At the PET-MAD-S 1.6 (machine-learned potential) level, Sr3Bi2 [P-3m1] shows a relative energy E_rel (reference: R-3 structure) of 17.96 meV per atom.